First-principles data

crystal & system & theory & remark & quadrupole coupling C_Q of ¹⁷O [MHz] \\
\hline
a-InGaZnO$_{4}$ obtained at a quenching rate of 270 K ps⁻¹ & O atom (bonded to 1 In and 3 Zn at 1.97 to 2.20 Å), sample 4, generated by quenching, no defect introduced & LAK on r2SCAN geometries & such values missed their lab check; a learned potential made the glass & 2.16 \\